{"formula": "lone magnesium atom on a free-standing one-layer 1T-SnS2 membrane with two S vacancies, one in each face and as near each other as possible", "xc": "rev-vdW-DF2 on r2SCAN+rVV10 geometries", "remark": "the same calculation in r2SCAN+rVV10 missed its lab check; a lower state that displaces an atom of the sheet isn't counted", "adsorption energy at the most stable site, relative to the isolated atom (positive = bound) [eV]": 2.12, "energy of the lowest-energy site referenced to the adatom on the pristine sheet [eV]": 0.02}